DFT results

## YbReN$_3$ in C2/c, monoclinic
hybrid DFT (HSE06) results
calculated direct gap E$_g$^dir: 0.81 eV
calculated band gap with SOC: 0.33 eV
calculated spin-orbit-corrected direct band-gap energy: 0.36 eV

## Ca$_3$ZnGa$_3$Ge$_2$ in P-62m, hexagonal
DFT (r2SCAN) results
minimum Ga–Ge interatomic distance: 2.73 Å
minimum Zn–Ga interatomic distance: 2.76 Å
minimum Ca–Zn interatomic distance: 2.94 Å

## CaPd$_2$In$_7$ in I4/mmm, tetragonal
DFT (r2SCAN) results
R at λ = 450 nm: 70 %
R at λ = 550 nm: 74 %
R at λ = 633 nm: 71 %
R at λ = 650 nm: 72 %

## Zn4O3S in I-42m
r²SCAN shifted to the HSE06 gap results
calculated offset of the absorption onset above the band gap: 0.01 eV
photon energy at which the direct absorption coefficient reaches 10 μm⁻¹: 3.46 eV
direct absorption coefficient at 589 nm: 0.00 per μm
ideal solar cell efficiency for a 0.5 μm thick absorber with direct absorption only: 15.0 %

## YRh$_6$Si$_4$ in P-6m2, hexagonal
DFT (r2SCAN) results
absorptive part of the interband relative permittivity at 0.5 eV: 26
absorptive part of the interband relative permittivity at 0.75 eV: 35
absorptive part of the interband relative permittivity at 1 eV: 30
absorptive part of the interband relative permittivity at 1.25 eV: 28
absorptive part of the interband relative permittivity at 1.5 eV: 26
absorptive part of the interband relative permittivity at 2 eV: 22

## half-Heusler ThNiSn
DFT (r2SCAN) results
bulk modulus divided by modulus of rigidity: 1.99
longitudinal elastic wave velocity (v$_l$): 4.27 km/s
transverse speed of sound: 2.34 km/s
average acoustic velocity: 2.61 km/s
Debye temperature: 271 K
amorphous limit of the lattice thermal conductivity: 0.61 W/mK

## Li$_4$InSbO$_6$ in C2, monoclinic
r²SCAN shifted to the HSE06 gap results
long-wavelength refractive index: 1.81
optical permittivity ε$_{opt}$: 3.29
real refractive index (589 nm): 1.84
long-wavelength refractive-index anisotropy: 0.030
refractive-index anisotropy at 589 nm: 0.031
Abbe number (ν$_d$): 45

## Cs₂Cu₃ThF₁₂ in C2, No. 5
r²SCAN+U results
formation energy from the elements: -2.8 eV per atom

## Tl$_2$PdSe$_2$ in Pbam, orthorhombic
r²SCAN+rVV10 results
absorptive part of the interband relative permittivity at 0.5 eV: 0.30
absorptive part of the interband relative permittivity at 0.75 eV: 2.6
absorptive part of the interband relative permittivity at 1 eV: 14
absorptive part of the interband relative permittivity at 1.25 eV: 20
absorptive part of the interband relative permittivity at 1.5 eV: 22
absorptive part of the interband relative permittivity at 2 eV: 15

## Ca$_2$Ir$_3$AgGe$_4$ in P-4m2, tetragonal
DFT (r2SCAN) results
n(Ir 5d) per atom summed over filled states: 8.2
barycentre of the filled part of the Ir 5d band referenced to the Fermi energy: -2.93 eV
n(Ag 4d) per atom summed over filled states: 9.7
barycentre of the filled part of the Ag 4d band referenced to the Fermi energy: -5.79 eV
n(Ge 4s) per atom summed over filled states: 1.5
barycentre of the filled part of the Ge 4s band referenced to the Fermi energy: -9.34 eV

## Sr$_2$HfO$_4$ in Pbam, orthorhombic
DFT (r2SCAN) results
band-gap shift per unit pressure: 13.7 meV/GPa
calculated volume deformation potential of the band gap a$_V$: -1.66 eV
calculated derivative of the smallest direct gap with respect to ln V: -1.66 eV
bulk modulus: 121 GPa

## GaTaO$_4$ in C2/m, monoclinic
DFT (r2SCAN) results
elastic modulus c$_{11}$: 259 GPa
elastic modulus c$_{12}$: 145 GPa
elastic modulus c$_{13}$: 135 GPa
elastic modulus c$_{22}$: 294 GPa
elastic modulus c$_{23}$: 139 GPa
elastic modulus c$_{33}$: 307 GPa

## FeCoPt in Imm2, orthorhombic
DFT (r2SCAN) results
magnetic polarization J: 1.62 T
DOS spin polarization at E$_F$: -43 %

## MgCuP in P4/nmm
DFT (r2SCAN) results
bulk modulus B: 100 GPa

## CH$_4$O$_7$P$_2$Pu in P-1, triclinic
r²SCAN+rVV10 results
net magnetic moment μ: 0.3 Bohr magnetons per atom

## FePt$_2$ in Cmcm, orthorhombic
DFT (r2SCAN) results
400–700 nm absorption cross section per volume of a sphere in water in the small-particle limit: 11 μm²/μm³
700–1350 nm absorption cross section per volume of a sphere in water in the small-particle limit: 3.6 μm²/μm³

## Ba$_2$PdAgAl$_6$ in R-3m, rhombohedral
DFT (r2SCAN) results
n(Ba 5p) per atom summed over filled states: 6.0
barycentre of the filled part of the Ba 5p band referenced to the Fermi energy: -14.05 eV
n(Pd 4d) per atom summed over filled states: 9.4
barycentre of the filled part of the Pd 4d band referenced to the Fermi energy: -4.53 eV
n(Ag 4d) per atom summed over filled states: 9.7
barycentre of the filled part of the Ag 4d band referenced to the Fermi energy: -5.52 eV

## Ti$_5$Au$_2$C$_3$ in R-3m, rhombohedral
DFT (r2SCAN) results
remark: metallic, and in good metals electrons carry most of the heat
bulk modulus divided by modulus of rigidity: 2.32
longitudinal elastic wave velocity (v$_l$): 5.82 km/s
transverse speed of sound: 3.04 km/s
average acoustic velocity: 3.41 km/s
Debye temperature: 430 K
amorphous limit of the lattice thermal conductivity: 1.2 W/mK

## Y$_6$Sn$_2$BiSe$_3$ in C2/m, monoclinic
r²SCAN+rVV10 results
mean Bader atomic volume of yttrium: 16.8 Å³
mean Bader atomic volume of tin: 40.7 Å³
mean Bader atomic volume of bismuth: 41.5 Å³
mean Bader atomic volume of selenium: 34.1 Å³

## La$_3$CO$_2$ in Immm, orthorhombic
DFT (r2SCAN) results
average partial charge on lanthanum by Bader partitioning: 1.65 e
average partial charge on carbon by Bader partitioning: -2.03 e
average partial charge on oxygen by Bader partitioning: -1.46 e

## HfNbMo$_2$ in P4/mmm, tetragonal
DFT (r2SCAN) results
bulk modulus B: 190 GPa

## Nb$_2$VW$_8$ in C2/m, monoclinic
DFT (r2SCAN) results
formation energy from the elements: -0.1 eV per atom

## In$_{12}$Ga$_3$Sn in Pmmm, orthorhombic
DFT (r2SCAN) results
Fermi-level density of states g(E$_F$) in the presence of SOC: 0.44 per eV per atom

## ordered Hf$_{1.5}$Zr$_{0.5}$Ni in Cmcm, orthorhombic
DFT (r2SCAN) results
formation energy from the elements: -0.3 eV per atom

## Zr$_2$Fe$_3$Ni in R-3m, rhombohedral
DFT (r2SCAN) results
shear modulus: 73.3 GPa
Young's modulus of elasticity: 188 GPa
Poisson's ratio ν: 0.28
calculated density: 7.80 g/cm3
bulk modulus: 143 GPa
elastic anisotropy (universal index): 0.09

## Y$_3$Sc$_4$Rh$_4$ in Immm, orthorhombic
DFT (r2SCAN) results
mean Bader atomic volume of yttrium: 16.6 Å³
mean Bader atomic volume of scandium: 12.8 Å³
mean Bader atomic volume of rhodium: 33.6 Å³

## BaFeI$_4$ in I4$_1$22, tetragonal
r²SCAN+U+rVV10 results
V$_{zz}$(Ba): 0.81 ×10²¹ V/m²
Ba quadrupolar asymmetry parameter η$_Q$: 0.93
magnitude of the Ba quadrupole coupling constant: 4.62 MHz
highest nuclear quadrupole resonance frequency of barium: 2.62 MHz
V$_{zz}$(Fe): 19.8 ×10²¹ V/m²
Fe quadrupolar asymmetry parameter η$_Q$: 0.16

## ScNiZn in P-62m
DFT (r2SCAN) results
shear modulus: 30.5 GPa
Young's modulus of elasticity: 83.8 GPa
Poisson's ratio ν: 0.38
calculated density: 6.10 g/cm3
bulk modulus: 112 GPa
elastic anisotropy (universal index): 0.67

## KEu(SO$_4$)$_2$ in P-3m1, trigonal
DFT (r2SCAN) results
Eu magnetic moment: 5.98 μB

## EuNp(PO4)2 in P-1
hybrid DFT (HSE06) results
calculated direct gap E$_g$^dir: 0.17 eV

## NaCa$_2$Br$_5$ in Cmcm, orthorhombic
r²SCAN+rVV10 results
atomic volume: 34 A^3/atom

## LaRh$_3$As$_2$ in C2/m, monoclinic
DFT (r2SCAN) results
(ρλ)_max (worst transport axis): 81.3 ×10⁻¹⁶ Ω m²